compound; theory; distance to the nearest Cu atom (at the easiest hop's saddle) [Å]; height above the clean surface's outermost atom (at the easiest hop's saddle) [Å]; Bader charge (at the easiest hop's saddle) [e]; magnitude of its Hirshfeld spin moment (at the easiest hop's saddle) [μB]
a single Fe adatom on Cu(110); r2SCAN+rVV10; 2.33; 1.09; 0.37; 3.38